DFT results

Nb₅WC₃ in P3m1, Cr at the W position (Cr_W), 1-in-4 replacement by BEEF-vdW (remark: doubtful: it includes the strain energy of another functional's geometry) → substitution energy 0.4 eV
Hf3Ta2NbC6 in P-1, neutral Hf vacancy (site 1 of 2), 24-atom cell by r2SCAN+rVV10 → average DOS within approximately ±0.4 eV of the Fermi level 0.199 states/eV per atom
Ti₂Rh in I4/mmm by mBEEF → average DOS within approximately ±0.4 eV of the Fermi level 0.570 states/eV per atom
RbCaVI₆ in P312 by PET-OMat-S (machine-learned potential) → single-crystal elastic constant C44 4.10 GPa, highest Γ-point phonon frequency of the simulation cell 209.2 cm^-1, Poisson's ratio from the Hill-averaged bulk and shear moduli 0.319, longitudinal wave velocity of the polycrystalline aggregate 1.892 km/s, transverse elastic wave velocity in the polycrystal 0.976 km/s, Debye temperature derived from elastic moduli 90.14 K
Rb2HOBr in P21/m, (100) surface, 13.1 Å film by GGA-PBEsol → surface energy σ 0.2 J m⁻²
PtGaSi in P4/nmm by HSE → average DOS within approximately ±0.2 eV of the Fermi level 0.324 states/eV per atom
MgSn3 in I4/mmm, neutral Mg vacancy, 32-atom cell, Mg-rich by AM05 (remark: doubtful: it includes the strain energy of another functional's geometry) → defect formation enthalpy ΔH_f 0.6 eV
Ge-III, substitutional Mn (Mn_Ge) (site 1 of 2), 1-in-48 replacement by LDA → M_tot per cell 3 μB, max. atomic spin moment m_s 3.273 μB
Cu5ZnO8 in F-43m, neutral Zn-on-Cu antisite (6-fold site), 28-atom cell, from the pure elements by r2SCAN+D4 (remark: doubtful: it includes the strain energy of another functional's geometry) → defect formation enthalpy ΔH_f -1.2 eV
ZrSnS₄ in C2/m, two-dimensional crystal, 2 ML by rev-vdW-DF2 → CBM depth below vacuum 5.6 eV
NiFe in I41/amd, (001) surface, 12.4 Å film by PBEsol+SOC → max. atomic spin moment m_s 3.010 μB, maximum absolute local orbital moment 0.077 μB
La₂PdGe₂ in C2/m, neutral Pd-on-La antisite (Pd_La) (8-fold site), 30-atom supercell, referenced to the pure elements by HSE (remark: doubtful: it includes the strain energy of another functional's geometry) → defect formation enthalpy ΔH_f 1.8 eV